DFT results

compound  space group  theory  theoretical bandgap [eV]
Lu2O2Se  P63/mmc  HSE  3.0
Li3Ba4CuAs4  #194  HSE  1.1
In14NbTe14  P-1  HSE  0.5
Ba4O(O2)3  #99  PBE0  4.4